Simulation summary

Cd3HgTe4 [Pm]; HSE03; calculated band gap 0.9 eV; vs experiment: Cd0.75Hg0.25Te (alloy, F-43m): optical gap 1.15 eV (film, electrodeposited as x = 0.72, annealed at 300 C with Hg loss, optical absorption)
Sc3HfSn2N2 [P3m1]; r²SCAN; formation energy -1.4 eV/atom
rhombohedral InSe; rVV10; lowest optical phonon at the zone centre (negative if imaginary) 37.71 cm⁻¹
4H-SiC [P63mc], +1.5% shear strain between [0001] and [1-100]; LDA; energy relative to the unstrained cell 1.154 meV/atom; shear stress 2.416 GPa